r²SCAN predicts that Na2CdOTe in P4/mmm has an average Bader charge of Na of 0.84 e, an average Bader charge of Cd of 0.91 e, an average Bader charge of O of -1.36 e and an average Bader charge of Te of -1.23 e.
r²SCAN gives Cs₂TiNb₆O₁₈ in P3̄m1, No. 164 an average Bader charge of Cs of 0.92 e, an average Bader charge of Ti of 2.42 e, an average Bader charge of Nb of 2.87 e and an average Bader charge of O of -1.19 e.
r2SCAN+rVV10 predicts that Ba2MnThSe5 in Cmc21 has an average Bader charge of Ba of 1.46 e, an average Bader charge of Mn of 1.07 e, an average Bader charge of Th of 2.22 e and an average Bader charge of Se of -1.24 e.
r²SCAN predicts that Cr₄Al₈Si₃ in P1̄, No. 2 has an average Bader charge of Cr of -0.90 e, an average Bader charge of Al of 0.78 e and an average Bader charge of Si of -0.88 e.
r²SCAN gives La₅Rh₃In₂ in I2₁3, No. 199 an average Bader charge of La of 1.18 e, an average Bader charge of Rh of -1.61 e and an average Bader charge of In of -0.54 e.
r²SCAN gives Y₃Mg₃PdPt₂ in P6̄2m, No. 189 an average Bader charge of Y of 1.65 e, an average Bader charge of Mg of 1.39 e, an average Bader charge of Pd of -3.30 e and an average Bader charge of Pt of -2.90 e.
r2SCAN+U predicts that DyFe₃(BO₃)₄ in P3₁21, No. 152 has an average Bader charge of Dy of 2.29 e, an average Bader charge of Fe of 2.02 e, an average Bader charge of B of 2.42 e and an average Bader charge of O of -1.50 e.
r²SCAN predicts that Sr3Pt4Al4 in Cmcm has an average Bader charge of Sr of 1.39 e, an average Bader charge of Pt of -2.87 e and an average Bader charge of Al of 1.83 e.
r²SCAN predicts that CoPd₉Cu₂ in P4/mmm, No. 123 has an average Bader charge of Co of 0.63 e, an average Bader charge of Pd of -0.14 e and an average Bader charge of Cu of 0.31 e.
r2SCAN+U gives CuNi2SbO6 in P1 an average Bader charge of Cu of 1.28 e, an average Bader charge of Ni of 1.40 e, an average Bader charge of Sb of 3.00 e and an average Bader charge of O of -1.18 e.
r2SCAN+rVV10 gives alpha-MnTe an average Bader charge of Mn of 1.00 e and an average Bader charge of Te of -1.00 e.
r²SCAN predicts that CoAgAl₂ in P4/mmm, No. 123 has an average Bader charge of Co of -2.40 e, an average Bader charge of Ag of -0.84 e and an average Bader charge of Al of 1.62 e.